First-principles data

DFT-r2SCAN predicts that K2AsOF5 (I4mm) has a NN As–O separation of 1.66 Å, a NN As–F separation of 1.80 Å and a NN K–O separation of 2.85 Å.
DFT-r2SCAN gives ZnNi2Sr (R3m) a first-neighbor distance r(Ni–Ni) of 2.39 Å, a NN Ni–Zn separation of 2.41 Å and a NN Sr–Ni separation of 2.97 Å.
r2SCAN+rVV10 predicts that monoclinic Cr5Te8 (C2/m) has a NN Cr–Te separation of 2.67 Å.
DFT-r2SCAN predicts that ordered LiHf0.5Ti0.5IrGe (P-4m2) has a NN Li–Ge separation of 2.60 Å, a NN Li–Ti separation of 2.60 Å, a NN Ir–Ge separation of 2.63 Å, a NN Ti–Ir separation of 2.63 Å and a NN Hf–Ir separation of 2.69 Å.
DFT-r2SCAN predicts that SnAlZr6 (P4/mmm) has a NN Zr–Al separation of 3.08 Å, a first-neighbor distance r(Zr–Zr) of 3.08 Å and a NN Zr–Sn separation of 3.09 Å.
DFT-r2SCAN gives Zn2La (Fd-3m) a first-neighbor distance r(Zn–Zn) of 2.81 Å and a NN La–Zn separation of 3.29 Å.
DFT-r2SCAN gives Tb4Si2O7S3 (I41/amd) a NN Si–O separation of 1.62 Å, a NN Tb–O separation of 2.29 Å and a NN Tb–S separation of 2.78 Å.
DFT-r2SCAN predicts that ordered Sr2.5Ca0.5Ag (Immm) has a NN Sr–Ag separation of 3.23 Å and a NN Sr–Ca separation of 4.15 Å.
r2SCAN+U+rVV10 gives FeI2F2 (Cmmm) a NN Fe–F separation of 1.80 Å and a NN Fe–I separation of 2.89 Å.
DFT-r2SCAN predicts that Ga3PdBa2 (Pmm2) has a first-neighbor distance r(Ga–Ga) of 2.54 Å, a NN Pd–Ga separation of 2.57 Å, a NN Ba–Ga separation of 3.53 Å and a NN Ba–Pd separation of 3.53 Å.
DFT-r2SCAN gives Au6ScY (C2/m) a NN Sc–Au separation of 2.86 Å, a first-neighbor distance r(Au–Au) of 2.90 Å and a NN Y–Au separation of 2.98 Å.
DFT-r2SCAN predicts that Pt3BaGe2 (C2/m) has a NN Pt–Ge separation of 2.48 Å and a NN Ba–Ge separation of 3.37 Å.
DFT-r2SCAN predicts that Sc4Ni2GaGe4 (C2/m) has a NN Ni–Ge separation of 2.36 Å, a NN Ga–Ge separation of 2.70 Å, a NN Sc–Ge separation of 2.72 Å and a NN Sc–Ni separation of 2.78 Å.
r2SCAN+rVV10 predicts that C11H16ClNO2 (P-1) has a NN H–O separation of 1.01 Å, a NN C–H separation of 1.08 Å, a NN C–O separation of 1.22 Å, a NN C–N separation of 1.35 Å, a first-neighbor distance r(C–C) of 1.38 Å and a NN H–Cl separation of 1.95 Å.
DFT-r2SCAN predicts that Ni2PdPt (Cmmm) has a NN Ni–Pd separation of 2.62 Å and a NN Ni–Pt separation of 2.62 Å.
DFT-r2SCAN gives InZn5Ba6 (Cmmm) a NN Ba–Zn separation of 3.51 Å and a NN Ba–In separation of 3.61 Å.
DFT-r2SCAN gives Cu2Pd8Se (Immm) a NN Pd–Se separation of 2.41 Å, a NN Pd–Cu separation of 2.65 Å and a first-neighbor distance r(Pd–Pd) of 2.65 Å.
DFT-r2SCAN predicts that Pt8RhFe2 (C2/m) has a NN Fe–Pt separation of 2.67 Å and a NN Rh–Pt separation of 2.74 Å.
DFT-r2SCAN predicts that CoMn3P2 (Pmc21) has a NN Co–P separation of 2.18 Å and a NN Mn–P separation of 2.22 Å.
r2SCAN+rVV10 gives NpRbCl4 (C2/c) a NN Np–Cl separation of 2.84 Å and a NN Rb–Cl separation of 3.30 Å.
DFT-r2SCAN predicts that OsTa2B2 (P4/mnc) has a first-neighbor distance r(B–B) of 1.90 Å, a NN Os–B separation of 2.37 Å and a NN Ta–B separation of 2.41 Å.
DFT-r2SCAN predicts that Ni6TaTi (P-6m2) has a first-neighbor distance r(Ni–Ni) of 2.46 Å, a NN Ta–Ni separation of 2.54 Å and a NN Ti–Ni separation of 2.54 Å.
r2SCAN+rVV10 predicts that SnMg2Cl6 (P-31m) has a NN Mg–Cl separation of 2.50 Å and a NN Sn–Cl separation of 2.85 Å.
DFT-r2SCAN predicts that Al6PtSr (P4/mmm) has a NN Pt–Al separation of 2.57 Å, a first-neighbor distance r(Al–Al) of 2.59 Å and a NN Sr–Al separation of 3.32 Å.
DFT-r2SCAN predicts that Y2MnIr4Si3 (P-4m2) has a NN Ir–Si separation of 2.36 Å, a NN Mn–Ir separation of 2.45 Å and a NN Y–Ir separation of 3.12 Å.
DFT-r2SCAN gives CrFePt2 (I-4m2) a NN Cr–Pt separation of 2.69 Å and a NN Fe–Pt separation of 2.69 Å.
DFT-r2SCAN predicts that ZnIrLa2 (Amm2) has a NN Ir–Zn separation of 2.67 Å, a NN La–Ir separation of 2.99 Å and a NN La–Zn separation of 3.06 Å.
r2SCAN+rVV10 gives ScNaGeTe3 (P21/m) a NN Ge–Te separation of 2.66 Å, a NN Sc–Te separation of 2.90 Å and a NN Na–Te separation of 3.16 Å.
DFT-r2SCAN gives Mg3Rb2F8 (C2/m) a NN Mg–F separation of 1.97 Å and a NN Rb–F separation of 2.68 Å.
DFT-r2SCAN predicts that PuBiO4 (I41/amd) has a NN Pu–O separation of 2.29 Å and a NN Bi–O separation of 2.40 Å.
DFT-r2SCAN predicts that ZrSc2YSb2 (I4mm) has a NN Sc–Sb separation of 2.98 Å, a NN Y–Sb separation of 3.02 Å and a NN Zr–Sb separation of 3.07 Å.
r2SCAN+rVV10 gives MgO2F2 (C2/m) a first-neighbor distance r(O–O) of 1.20 Å and a NN Mg–F separation of 1.99 Å.